tetragonal GaGe2Lu3Mg2O12 (I4_1/a) was studied in r²SCAN, where its calculated VBM–CBM gap equals 3.78 eV.